Calculated properties

A top Co atom (originally bonded to 5 O) carrying 2 Cl and 1 NH3 (the surface has 2 H on its O atoms) on pristine CoO(100) surface (1.42 nm² supercell) was studied in r²SCAN+rVV10, where its Bader charge q of the cobalt atom equals 1.14 e, its summed ligand Bader charge equals -1.25 e, its displacement of the Co atom away from the surface equals 1.77 Å, its d_min(Co–surface) equals 1.88 Å and its number of remaining Co–surface bonds equals 1.
Within r²SCAN+rVV10, the added Co atom (originally bonded to 4 Cl) carrying 1 PEt3 on (10-14) surface of CoCl2 with one extra CoCl2 unit (1.49 nm² supercell) is found to have a Bader charge q of the cobalt atom of 1.02 e, a summed ligand Bader charge of 0.29 e, a displacement of the Co atom away from the surface of 0.85 Å, a d_min(Co–surface) of 2.23 Å and a number of remaining Co–surface bonds of 3.
Within r²SCAN+rVV10, interstitial Co in ordered Ga0.5Al0.5Sb (space group P-4m2) (chemically ordered alloy) is found to have a Bader charge on Co for defect charge state q = +1 of 0.20 e and a Bader charge on Co for defect charge state q = 0 of -0.11 e.
Co at the In position in ordered In0.25Al0.75As (space group P-43m) (chemically ordered alloy) was studied in r2SCAN, where its Bader charge on Co for defect charge state q = +1 equals 0.44 e and its Bader charge on Co for defect charge state q = -1 equals 0.58 e.